Simulation summary

DFT-LDA predicts that RbCdSb [No. 129] (+1.2% biaxial strain in the (001) plane) has an energy difference ΔE with respect to the unstrained lattice of 1.606 meV/atom and a mean in-plane stress σ∥ (positive = tensile) of 0.649 GPa.
DFT (PBEsol) gives paraelectric LiTaO3 (+1.5% biaxial strain in the (0001) plane) an energy difference ΔE with respect to the unstrained lattice of 3.709 meV/atom and a mean in-plane stress σ∥ (positive = tensile) of 3.989 GPa.
GFN1-xTB (tight binding) gives SnSi4C5 [No. 160] (+3% biaxial strain in the (0001) plane) an energy difference ΔE with respect to the unstrained lattice of 30.21 meV/atom and a mean in-plane stress σ∥ (positive = tensile) of 13.10 GPa.
SevenNet-0 (machine-learned potential) predicts that Sn2SSe [No. 25] (+0.75% uniaxial strain along [001]) has an energy difference ΔE with respect to the unstrained lattice of 0.070 meV/atom and a uniaxial stress σ (positive in tension) of 0.110 GPa.
PET-OMat-S (machine-learned potential) gives VTaO4 [No. 65] (+1% biaxial strain in the (100) plane, other dimensions held) an energy difference ΔE with respect to the unstrained lattice of 3.686 meV/atom and a mean in-plane stress σ∥ (positive = tensile) of 4.948 GPa.
PET-OMat-S (machine-learned potential) gives VWN2 [No. 31] (+1.5% biaxial strain in the (001) plane) an energy difference ΔE with respect to the unstrained lattice of 2.683 meV/atom and a mean in-plane stress σ∥ (positive = tensile) of 2.996 GPa.
PBE+D3(BJ) gives chalcopyrite ZnGeAs2 [I-42d] (-3% uniaxial strain along [001]) an energy difference ΔE with respect to the unstrained lattice of 4.286 meV/atom and a uniaxial stress σ (positive in tension) of -1.947 GPa.
rigid-ion Morse (force field) predicts that GeSiO4 [No. 5] (-4.5% uniaxial strain along [001]) has an energy difference ΔE with respect to the unstrained lattice of 4.384 meV/atom and a uniaxial stress σ (positive in tension) of -2.076 GPa.
GFN1-xTB (tight binding) predicts that Al2Ga2P3As [No. 6] (+1.6% uniaxial strain along [100]) has an energy difference ΔE with respect to the unstrained lattice of 2.204 meV/atom and a uniaxial stress σ (positive in tension) of 1.973 GPa.
rigid-ion Morse (force field) predicts that Mg4Zn3O7 [R-3m] (+3% uniaxial strain along [1-100]) has an energy difference ΔE with respect to the unstrained lattice of 6.590 meV/atom and a uniaxial stress σ (positive in tension) of 7.391 GPa.
PET-OMat-S (machine-learned potential) gives Cu2Sb-type MnAlGe (-1% uniaxial strain along [001]) an energy difference ΔE with respect to the unstrained lattice of 0.969 meV/atom and a uniaxial stress σ (positive in tension) of -2.119 GPa.
PET-OMat-S (machine-learned potential) predicts that GeBiSbTe4 [No. 12] (-2% biaxial strain in the (001) plane) has an energy difference ΔE with respect to the unstrained lattice of 3.402 meV/atom and a mean in-plane stress σ∥ (positive = tensile) of -0.817 GPa.
EAM (force field) gives NiCu3 [No. 65] (-2.4% biaxial strain in the (100) plane) an energy difference ΔE with respect to the unstrained lattice of 11.83 meV/atom and a mean in-plane stress σ∥ (positive = tensile) of -6.896 GPa.
PET-OMat-S (machine-learned potential) gives β-CuGaO2 (-1% biaxial strain in the (100) plane) an energy difference ΔE with respect to the unstrained lattice of 1.272 meV/atom and a mean in-plane stress σ∥ (positive = tensile) of -1.633 GPa.
DFT (PBEsol) gives In3GaS6 [No. 146] (+3% biaxial strain in the (0001) plane) an energy difference ΔE with respect to the unstrained lattice of 17.18 meV/atom and a mean in-plane stress σ∥ (positive = tensile) of 4.418 GPa.
PET-OMat-S (machine-learned potential) predicts that TiSiO4 [No. 5] (+1.5% biaxial strain in the (001) plane) has an energy difference ΔE with respect to the unstrained lattice of 4.609 meV/atom and a mean in-plane stress σ∥ (positive = tensile) of 2.395 GPa.
DFT (PBE) gives zinc-blende GaN [No. 216] (+3% biaxial strain in the (001) plane) an energy difference ΔE with respect to the unstrained lattice of 15.18 meV/atom and a mean in-plane stress σ∥ (positive = tensile) of 6.721 GPa.
DFT (PBEsol) predicts that KLiTa2O6 [C2] (+2% biaxial strain in the (010) plane, other dimensions held) has an energy difference ΔE with respect to the unstrained lattice of 5.141 meV/atom and a mean in-plane stress σ∥ (positive = tensile) of 3.208 GPa.
MACE-MPA-0 (machine-learned potential) predicts that Co2Pt2PdNi [No. 12] (+1% biaxial strain in the (001) plane, other dimensions held) has an energy difference ΔE with respect to the unstrained lattice of 3.942 meV/atom and a mean in-plane stress σ∥ (positive = tensile) of 4.551 GPa.
DFT (PBE) predicts that PbZrO3 [No. 99] (+3.6% biaxial strain in the (100) plane) has an energy difference ΔE with respect to the unstrained lattice of 20.38 meV/atom and a mean in-plane stress σ∥ (positive = tensile) of 5.314 GPa.
DFT (PBE) predicts that BiCl3 [Pm-3m] (+2% biaxial strain in the (001) plane) has an energy difference ΔE with respect to the unstrained lattice of 8.433 meV/atom and a mean in-plane stress σ∥ (positive = tensile) of 1.623 GPa.
MACE-MPA-0 (machine-learned potential) gives ReMoO6 [No. 129] (-4.5% biaxial strain in the (001) plane) an energy difference ΔE with respect to the unstrained lattice of 55.78 meV/atom and a mean in-plane stress σ∥ (positive = tensile) of -11.25 GPa.
GFN1-xTB (tight binding) predicts that SnGeSi [Cm] (+0.8% biaxial strain in the (001) plane) has an energy difference ΔE with respect to the unstrained lattice of 1.015 meV/atom and a mean in-plane stress σ∥ (positive = tensile) of 0.780 GPa.
DFT-LDA gives In2PAs [No. 8] (-0.8% biaxial strain in the (001) plane) an energy difference ΔE with respect to the unstrained lattice of 1.392 meV/atom and a mean in-plane stress σ∥ (positive = tensile) of -1.079 GPa.